Computed values

1. gas-phase reaction Pd(allyl)(hfac) → Pd(allyl) + hfac, hfac: hexafluoroacetylacetonato: a collision-limit estimate on ωB97M-V//PBE0-D3(BJ) (remark: not checked against measurements; unsure, as CCSD(T) disagrees) log₁₀ of the upper-bound high-pressure-limit rate coefficient in s⁻¹ at 200 °C -23.1, log₁₀ of the upper-bound high-pressure-limit rate coefficient in s⁻¹ at 300 °C -15.2, log₁₀ of the upper-bound high-pressure-limit rate coefficient in s⁻¹ at 400 °C -9.8
2. gallium mononitride, point defect V<sub>Ga</sub>, total spin moment of 3 μB in the 0 charge state and 2 μB in the -1 charge state: r2SCAN + one-dimensional multiphonon theory with HSE06 coupling (remark: the spin is unsure; the carrier changes its orbital on the way; other routes probably dominate; such values missed their lab check badly, and real capture can be far faster) direct NMP hole capture cross section, 300 K, charge state -1 5.3e-17 cm²
3. bare W(110), reaction [C2H5O]* + HfCl4 → Cl* + [C2H5O]HfCl3 at a full inhibitor layer of ethanol (bound by EtOH → C2H5O* + ½ H2; 6.7 per nm²), less one molecule per cell,, 1.48 nm² cell: optB88-vdW//r2SCAN+rVV10 (remark: not checked against measurements; from a constrained structure, not a true saddle; the reference layer relaxed to a lower form; the top may be a constrained point on the way into the layer) transition-state energy relative to the separated reactants 0.58 eV
4. pristine NiSi(010) in the Pnma setting with b as the smallest lattice parameter, surface Ni atom (bonded to 4 Si, and to C and Al of the adsorbate; 0.2 Å above the adsorbate-free surface's top heavy atom) beside reacted AlEt3 (split into C4H10Al (on Ni) and C2H5 (on Si)), surface coverage 0.89 nm⁻²: r2SCAN on r2SCAN+rVV10 geometries (remark: the thin slab distorts; the surface is metastable, as it has a lower form; other products may be lower) Bader effective charge of nickel in the ground state -0.54 e, Bader charge of Ni with the core hole (hole charge included) -0.12 e
5. gas-phase dissociative electron attachment e⁻ + Y(OMe)3 → Y(OMe)2⁻ + OCH3: B2GP-PLYP-D3(BJ)//ωB97X-D3(BJ) (remark: not checked against measurements) thermodynamic threshold (T = 0 K) 3.96 eV
6. the reaction C2H6* → 2 CH3* on Al/Sc-terminated Al3Sc(111): r2SCAN+rVV10//rev-vdW-DF2 (remark: the same calculation in rev-vdW-DF2 missed its lab check) forward activation barrier from the adsorbed reactant 2.59 eV, transition-state level on the energy profile, with the gas-phase reactant as zero 2.28 eV
7. clean (0001) surface of β-Si<sub>3</sub>N<sub>4</sub>, Cl atom (bonded to Zr, and to Si of the surface; one of 3 alike) of intact adsorbed ZrCl4, surface coverage 0.67 nm⁻²: PBEsol ΔSCF on r2SCAN+rVV10 geometries (remark: its lab check passed, but had no case like this; the surface is metastable, as it has a lower form) Cl 2p3/2 XPS binding energy referred to the vacuum level of the surface before adsorption and calibrated to a single measured peak 205.37 eV
8. slab of Si(111) whose top-layer atoms are each capped with one H, etch step (*Si)3Si• + SF6(g) → (*Si)3SiF + SF5(g) (the dangling bond taking F from SF6), 1.15 nm² slab model: r2SCAN+rVV10 (remark: its k-points omit Γ, so the gap may be too wide) lowest unoccupied eigenvalue of the reacted slab, referenced to the vacuum level, with no gas-phase products present -3.83 eV